CaNb5In4 in P4/mmm, spin-orbit: if heavy by r2SCAN with the coupling to phonons → Sommerfeld coefficient γ (r2SCAN, SOC-corrected where applicable) 27.12 mJ/(mol K²)
PdP3 in Im-3, spin-orbit: if heavy by r2SCAN with the coupling to phonons → Sommerfeld coefficient γ (r2SCAN, SOC-corrected where applicable) 8.43 mJ/(mol K²)
Ti6O in P-31c by r2SCAN with the coupling to phonons → Sommerfeld coefficient γ (r2SCAN, SOC-corrected where applicable) 13.64 mJ/(mol K²)
Tc5Si3 in P4/mmm by r2SCAN with the coupling to phonons → Sommerfeld coefficient γ (r2SCAN, SOC-corrected where applicable) 11.94 mJ/(mol K²)